RPBE ΔSCF on r2SCAN+rVV10 geometries run on bare (0001)-oriented cobalt surface, Cl atom (bonded to Ta) of intact adsorbed TaCl5, θ = 1.19 nm⁻² (remark: not checked against measurements; a charge-transfer final state, so the main line may lie higher) finished: core-level Cl 2p3/2 binding-energy shift (relative to Cl bonded to Ta in gaseous TaCl5, a mean over 5 such atoms, after adding the adsorbate-free surface's work function) = -3.27 eV